Simulation summary

Formula	Space group	Method	Remark	ΔE_mix vs. C2/m Ba2MgB2S6 and C2/m Sr2MgB2S6 [meV per atom]
monoclinic BaSrMgB2S6	No. 8	DFT-PBEsol	doubtful: the cell and its end members may not have kept one structure	2.077